Task: estimate the DFT (PBEsol) result for the band of the wag of NH2 bonded to Si (mixed with the Si-N stretch of NH2 bonded to Si; 4 modes per cell) on Si(100)-(2×1) surface made up of H–Si–Si–NH2 dimers with all NH2 groups on one side of the row (cell covering 1.2 square nanometres).
Answer: intensity-weighted band centre (harmonic) 521 cm⁻¹